- Al4SbPS3 (space group P-6m2), on the lattice of Al4AsPS3: GGA-PBE average nearest-neighbour interatomic distance 2.412 Å, mean distance between the antimony site and the 6 closest atoms 2.725 Å
- Ba8NBi4F (space group C2/m), -0.5% uniaxial strain along [001]: DFT-LDA length of lattice vector a 18.94 Å, b lattice parameter 5.285 Å, unit-cell edge length c 10.46 Å, mass density 6.493 g/cm^3, average nearest-neighbour interatomic distance 2.987 Å, shortest bond length from Bi to its first coordination sphere 3.389 Å